DFT results

Q: What does HSE06 hybrid DFT give for RaGdAgS3 in C2/m?
A: The calculated direct gap Eg^dir is 2.05 eV.

Task: estimate the HSE06 hybrid DFT result for Li₆MnFe(CO₃)₂(PO₄)₂ in Pm, No. 6.
Answer: calculated direct gap Eg^dir 4.33 eV